First-principles data

Formula  Symmetry  System  Method  Remark  Result
Sc₄C₂SbTe  P-6m2  -  DFT (PBEsol)  -  lowest optical phonon at the zone centre (negative if imaginary) 65.90 cm⁻¹
ordered TiSi₀.₅Ge₀.₅  Pmmm  neutral germanium-on-silicon antisite, 32-atom cell  r2SCAN meta-GGA  -  mean outward shift of the defect site's first shell of neighbours 0.031 Å; largest shift of a host atom 0.080 Å
(1 0 0)-oriented Ni₂Fe₃ surface  Pmna  8.0 Å film  DFT-LDA  -  net magnetic moment 1.87 μB/atom
Cu₂Rh₄Sc₂B  I4/mmm  -  DFT (PBEsol)  -  density of states within about 0.4 eV of the Fermi level 0.377 states/eV per atom
Y2Pd5Si2  P4/mmm  Ge substituting for Si, 1 in 8  r2SCAN meta-GGA  -  lattice constant a 4.143 Å; lattice constant c 8.981 Å; mean distance from the doped site to its 5 nearest neighbours 2.463 Å; change in volume per atom 0.457 %
Y2PdAu3Ga4  P-4m2  neutral Ga vacancy (site 3 of 3), 30-atom cell, from the pure elements  HSE06 hybrid DFT  doubtful: it includes the strain energy of another functional's geometry  formation energy 1.25 eV
scandium monotelluride (ScTe)  P4/nmm  (1 1 0) facet, 8.4 Å film  DFT (PBEsol)  -  surface energy 0.50 J/m2
(1 1 0)-oriented MoV₃ surface  Cmcm  4.9 Å film  DFT (PBEsol)  -  surface energy 3.08 J/m2
Co₃IrTe₈  C2/m  -  r2SCAN+rVV10  -  density of states within about 0.4 eV of the Fermi level 0.518 states/eV per atom
Ga₂Au₂Y  Cmme  silicon replacing gallium (4-fold site), 1 in 12  HSE06 hybrid DFT  -  substitution energy 0.46 eV
(1 1 0)-oriented BiCuSF₂ surface  Cmcm  3.7 Å film  HISS+SOC  -  calculated band gap 3.76 eV
Ti4IrRh  P4/mmm  (101) surface, 11.6 Å film  HSEsol+SOC  -  calculated band gap 0.00 eV
ScLa₄Mg₃  -  (110) thin film, about 11 Å thick  rVV10  -  density of states within about 0.2 eV of the Fermi level 1.371 states/eV per atom
(0 0 1)-oriented Al₃LaO₆ surface  C2/c  5.4 Å film  HISS  -  electron affinity 1.15 eV
Zn₂Ca₂PS₂Cl  Imm2  -  r2SCAN meta-GGA  -  formation energy -1.32 eV/atom
Co4Ni6CuRu  I4/mmm  -  r2SCAN meta-GGA  -  density of states within about 0.4 eV of the Fermi level 0.824 states/eV per atom; spin polarisation near the Fermi level -64.00 %; largest spin moment on one atom 1.935 μB